DFT results

1. K2MgSnO4 in I-4, (100) surface: r2SCAN (remark: on (100), next to K and O) r2SCAN dissociative adsorption energy of H2 (adjacent fragments) 0.08 eV
2. (0 0 1)-oriented Fe2 Ge3 Mn1 surface in Cmmm, #65: r2SCAN (remark: on the MnFe2Ge side of (001), next to Fe and Mn) r2SCAN dissociative adsorption energy of H2 (adjacent fragments) -1.57 eV